- In2VO5 (Pna2_1): HSE06 hybrid DFT (remark: without scattering by spins, k-mesh untested) lattice thermal conductivity along a at 300 K by the Boltzmann equation in HSE06 5.03 W/(m K), lattice thermal conductivity along b at 300 K by the Boltzmann equation in HSE06 3.95 W/(m K), lattice thermal conductivity along c at 300 K by the Boltzmann equation in HSE06 5.33 W/(m K), mean lattice thermal conductivity with one isotope of each element at 300 K by the Boltzmann equation in HSE06 4.78 W/(m K), lattice thermal conductivity in its best direction at 300 K by the Boltzmann equation in HSE06 5.33 W/(m K)